DFT results

Compound  Case  Functional  Remark  2D density of Hf(film)···O(electrode) close contacts [per nm²]  min. contact length (film Hf to electrode O) [Å]  Mean contact distance between the film's hafnium and the electrode's oxygen atoms [Å]  2D density of Hf(film)···Ir(electrode) close contacts [per nm²]  min. contact length (film Hf to electrode Ir) [Å]  Mean contact distance between the film's hafnium and the electrode's iridium atoms [Å]
(001)-oriented polar orthorhombic Hf0.5Zr0.5O2 (space group Pca2_1) between short-circuited oxygen-terminated IrO2(100) electrodes  8 cation planes thick, ordered alloy, rutile IrO2 strained to fit the film, abrupt single-domain model, polarization counted from cubic fluorite, with 1/2 N added for each outermost cation at its top interface, polarized toward the top interface, at the interface that the polarization points toward  r2SCAN+rVV10  not checked against measurements; the film reconstructed here  5.0  2.18  2.34  6.3  2.78  3.28